DFT results

DFT-PBEsol run on Mg-In-Ga compound Mg3In2Ga (space group Cmmm, No. 65) finished: lowest optical-branch frequency at the BZ center (negative for an imaginary mode) = 57.20 cm-1
vdW-DF2 run on Y5Ni2Bi (space group Fmmm), neutral Bi vacancy, 32-atom cell, from the pure elements (remark: doubtful: it includes the strain energy of another functional's geometry) finished: formation energy = 2.33 eV
BLYP run on MoNaKO2F4 (space group P4/nmm, No. 129), (1 0 0) surface, 6.0 Å film finished: electron affinity χ = 4.29 eV
DFT-PBEsol run on La-Rh compound La3Rh2 (space group R-3, No. 148), neutral missing lanthanum atom (VLa) (14-fold site), 30-atom cell, Rh-rich finished: formation energy = 0.09 eV
DFT-PBEsol run on In-Ga-Sn compound In5Ga2Sn4 (space group C2/m, No. 12), lead atom occupying a tin lattice site (PbSn) (8-fold site), 1 in 12 finished: substitutional energy = 0.10 eV
DFT (r2SCAN) run on Mg-Fe-Rh-Pt compound MgFeRhPt (space group F-43m, No. 216) finished: electronic DOS in a window of about ±0.2 eV centered on the Fermi energy = 0.750 states/eV per atom, average vF = 2.584 10⁵ m/s, spin polarization ratio near the Fermi energy = -66.10 %, largest local magnetic moment (spin contribution) = 3.517 Bohr magnetons
hybrid DFT (HSE06) run on La6PSb5 (space group C2/m) finished: calculated band gap Eg = 0.00 eV
HSE06+SOC run on CsH2I (space group Pmmn, No. 59), tellurium atom occupying an iodine lattice site (TeI), 1 in 8 (remark: doubtful: a hybrid seldom loses a moment, so this one has probably kept a false state from its start) finished: calculated widest band gap in the vicinity of the Fermi level = 2.893 eV, calculated electronic gap between occupied and empty levels = 1.429 eV, total spin moment ms of the cell = 0.012 Bohr magnetons, largest local magnetic moment (spin contribution) = 0.008 Bohr magnetons
hybrid DFT (HSE06) run on ScAlGe (scandium aluminum germanide), (100) surface slab, about 8 Å thick (on the ordered crystal's own axes), with In for the outermost Al finished: calculated band gap Eg = 0.00 eV
PET-OMat-S+D3(BJ) (machine-learned potential) run on BaBrI (space group P-62m, No. 189) finished: B0 = 28 GPa
DFT (LDA) run on MgLa2O4 (space group Cmce), (110) surface, 7.5 Å film (remark: doubtful: it includes the strain energy of another functional's geometry) finished: surface energy per unit area = 1.47 J/m2
hybrid DFT (HSE06) run on face-centered cubic zirconium, substitutional tungsten (WZr), 1 in 27 finished: substitutional energy = 1.40 eV
HISS+SOC run on Ba2Ni3PdP8 (space group P-4m2) (remark: doubtful) finished: electronic DOS in a window of about ±0.4 eV centered on the Fermi energy = 0.220 states/eV per atom
DFT-PBEsol run on HfSc5Ru8In2 (space group P2/m) finished: longitudinal sound velocity vl (polycrystalline) = 5.372 km s⁻¹, polycrystalline shear wave velocity = 2.804 km s⁻¹, elastic-constant Debye temperature TD = 370.6 K
HSEsol run on Hf4Zr2CN5 (space group C2/m), neutral C-on-N antisite (site 3 of 3), 36-atom cell finished: electronic DOS in a window of about ±0.4 eV centered on the Fermi energy = 0.229 states/eV per atom
DFT (r2SCAN) run on Ga2CuAsSe2 (space group I-4m2, No. 119), bismuth atom occupying a selenium lattice site (BiSe), 1 in 10 finished: substitutional energy = 1.94 eV